DFT results

A substitutional La impurity at the Ce site in Ce-Au-Sn compound CeAuSn (P63mc) (25% La substitution) was studied in r2SCAN, where its density of states within about 0.4 eV of the Fermi energy equals 0.447 states/eV per atom, its spin polarisation in the vicinity of the Fermi level equals 68.69 %, its total spin moment per cell equals 3.119 μ_B and its maximum spin magnetic moment on a single atom equals 1.024 μ_B. Within SevenNet-0 (machine-learned potential), Co2Cu (P-3m1) is found to have a shear modulus (VRH average) of 46.40 GPa, a Hill Young's modulus E_H of 127.3 GPa, a c11 of 248.0 GPa, a c12 of 156.3 GPa, a c13 of 101.3 GPa and a c33 of 277.4 GPa. Within revPBE, a neutral Sb vacancy (site 2 of 3) in BiSb3Te6 (Cm) (30-atom cell) is found to have a density of states within about 0.4 eV of the Fermi energy of 0.235 states/eV per atom. Within PBEsol, Hf3 N8 Si3 (Pm) (remark: doubtful) is found to have a directionally averaged hole effective mass (harmonic mean) of 1.429 mₑ. The (0001) face of hcp elemental silver (P63/mmc) (7.1 Å thin film) was studied in r2SCAN (remark: doubtful), where its density of states within about 0.2 eV of the Fermi energy equals 0.282 states/eV per atom. The (0 1 0) face of ordered Hf0.5Ti0.5O2 (P21212) (5.1 Å thin film) was studied in TPSS, where its calculated direct band gap equals 3.151 eV. Within PBEsol, the (010) surface of TiTaSi2 (P-6m2) (4.4 Å film) is found to have a density of states within about 0.2 eV of the Fermi energy of 0.962 states/eV per atom. A substitutional As impurity at the Se site (next to 3 Mo) in TiMoSe4 (titanium molybdenum selenide) (P-6m2) (6.25% As substitution) was studied in LDA, where its density of states within about 0.4 eV of the Fermi energy equals 0.444 states/eV per atom. Within revPBE, LaLuTaAsO8 (Cm) (remark: doubtful: the cell and its end members may not have kept one structure) is found to have an energy of mixing ΔE_mix (reference states: La2TaAsO8 and Lu2TaAsO8, both in space group Cm) of 8.067 meV/atom. The (11-20) face of ordered Mg0.5Zn0.5Te (R3m) (4.4 Å thin film) was studied in HSE06@PBE, where its calculated direct band gap equals 3.390 eV. A substitutional P impurity at the Sn site (3-fold site) in C3 Ge2 Si3 Sn2 (P3m1) (1/6 substitution) was studied in r2SCAN, where its density of states within about 0.4 eV of the Fermi energy equals 0.152 states/eV per atom. HfTiSn2S8 (C2/m) was studied in LDA (remark: doubtful: it includes the strain energy of another functional's geometry), where its ΔH_f equals -0.94 eV/atom.